Compound, Case, Theory, Remark, Result
"hydroxylated monoclinic ZrO2(-111), with 4.5 bridging OH per nm²", "F atom (bonded to S; one of 5 alike) of intact adsorbed SF6, coverage 0.75 per nm²", r2SCAN ΔSCF on r2SCAN+rVV10 geometries, not checked against measurements, initial-state contribution to the fluorine 1s chemical shift from fluorine bonded to sulfur in SF₆ vapour 0.34 eV
chlorine-passivated Si₀.₅Ge₀.₅(100)-2×1 surface (one Cl on each dimer atom), "F atom (in FN; bonded to N) of reacted NF3 (split into FN (on Ge and Si), F (on Si) and F (on Ge)), coverage 0.82 per nm²", r2SCAN ΔSCF on r2SCAN+rVV10 geometries, not checked against measurements; one random arrangement of the alloy; other products may be lower, initial-state contribution to the fluorine 1s chemical shift from fluorine bonded to nitrogen in NF₃ vapour -0.41 eV
pristine GaAs(110), "F atom (bonded to Ga of the surface) of the adsorbed product of the step WF6 → WF5* + F*, coverage 0.74 per nm²", r2SCAN ΔSCF on r2SCAN+rVV10 geometries, not checked against measurements; the product may have lower forms, initial-state contribution to the fluorine 1s chemical shift from fluorine bonded to tungsten in WF₆ vapour -3.39 eV